Calculated properties

[PBE0-D3(BJ)//ωB97X-D3(BJ)] e⁻ + WF6(OC4H8) → [WF5(OC4H8)]⁺ + F⁻ + e⁻ in the gas phase, thf: tetrahydrofuran (remark: not checked against measurements): thermochemical threshold energy at 0 K = 8.06 eV